Q: What does DFT-r2SCAN give for Ti6Si2C (P-62m)?
A: The formation energy from the elements is -0.71 eV per atom.

Task: estimate the DFT-PBEsol result for CrNbCN (R3m).
Answer: formation energy from the elements -0.56 eV per atom

Task: estimate the rSCAN result for Cd3Y3PtCu2 (P-62m) (remark: doubtful: it includes the strain energy of another functional's geometry).
Answer: formation energy from the elements -0.50 eV per atom

Q: What does r2SCAN+SOC give for La2AlSi (P21/m) (remark: doubtful: it includes the strain energy of another functional's geometry)?
A: The formation energy from the elements is -0.66 eV per atom.